Formula, Case, Method, Remark, ¹⁷O NMR quadrupolar coupling parameter C_Q [MHz]
amorphous InGaZnO4, "O atom (bonded to 1 In, 1 Ga and 1 Zn; 3.03 Å from the defect) at an O vacancy holding one H (charge -1; as H on metal; the missing O was bonded to 2 In, 1 Ga and 1 Zn; nearest metals In at 2.1 Å, Ga at 2.1 Å, Zn at 2.2 Å, In at 2.3 Å and Zn at 3.3 Å)", HSE06 on r2SCAN geometries, "such values missed their lab check; a learned potential made the glass; it may ionize in a larger cell; metals trap two of the electrons, and in HSE06 such forms are almost never as stable as charge +1", 4.72